DFT results

Within r2SCAN+rVV10, the reaction MoF6 → MoF5* + F* (opening one of the surface's Si-N bonds) on amorphous Si3N4 with 4.3 NH2 and 4.3 NH per nm² (1.16 nm² cell) (remark: its edge-sharing tetrahedra may be unusually reactive; one patch of a glass that a learned potential made; the slab has a lower form) is found to have a length of the new Mo-N bond in the product of 1.88 Å and a length of the new F-Si bond in the product of 1.60 Å.